Calculated properties

Ti2Pt3 in #63, (001) face, 4.6 Å film by HSE06 → electron work function 4.5 eV
Au3O4 in #14 by r²SCAN → unit-cell edge length a 3.932 Å, unit-cell parameter b 9.100 Å, lattice parameter c 5.695 Å
ZrNi2Ge3 in #139, silicon-on-germanium substitution (7-fold site), 1 in 12 by BEEF-vdW (remark: doubtful: it includes the strain energy of another functional's geometry) → ΔE_sub -0.3 eV
Tl2CdGeS4 in #121, (100) face, 3.8 Å film by LDA → ionization potential 5.8 eV
ScTa2Ga4, (101)-oriented film, about 13 Å thick (on the ordered crystal's own axes), with In for the outermost Ga by LDA → electron work function 4.6 eV
SrAlVO5 in #15, neutral vacant vanadium site, 32-atom cell by GGA-PBEsol → total spin moment per cell 1 μB, maximum atom-resolved spin moment 0.399 μB
Sr2Pt6BSb in #166 by r2SCAN+rVV10 → electronic DOS in a window of about ±0.4 eV centered on the Fermi energy 0.296 states/eV per atom
RuPdGa2 in #225, iron-on-ruthenium substitution, 1 in 8 by PBEsol+DMFT → maximum PM-phase persistent d-shell moment 1.111 μB, largest equal-time local magnetic moment of any d shell 1.964 μB
Lu2S2Te in #71, (010) face, 13.1 Å film by r2SCAN+D3(BJ)-ATM+SOC (remark: doubtful: it includes the strain energy of another functional's geometry) → specific surface energy 0.6 J m⁻²
BaPd8P2 in #12, (001) face, 22.5 Å film by HISS (remark: doubtful: it includes the strain energy of another functional's geometry) → specific surface energy 1.0 J m⁻²
Y2IrSi in #38, (010) face, 6.2 Å film by r2SCAN+D3(BJ)-ATM+SOC → electron work function 3.7 eV
YRh2Sn in #194 by GGA-PBEsol → lowest zone-centre optic mode frequency (negative when imaginary) 61.04 1/cm
Ba2SrInO in #123, rubidium-on-barium substitution, 1 in 12 by r²SCAN → electronic DOS in a window of about ±0.4 eV centered on the Fermi energy 0.611 states/eV per atom
La2PtAuZn4 in #38, cobalt-on-platinum substitution, 1 in 4 by HSE06 → ΔE_sub 3.0 eV
YbAu4 in #12 by r²SCAN → unit-cell edge length a 9.443 Å, unit-cell parameter b 4.274 Å, lattice parameter c 6.678 Å
MoCo3 in #59 by WC → electronic DOS in a window of about ±0.2 eV centered on the Fermi energy 0.883 states/eV per atom, spin polarization near the Fermi level -6.13 %, maximum atom-resolved spin moment 0.788 μB